DFT results

compound  functional  remark  formation energy ΔE_f with respect to gaseous NH3 and H2 [eV]
atomic N adsorbate/Ru(10-15) system  rev-vdW-DF2  this method missed its lab check  -0.30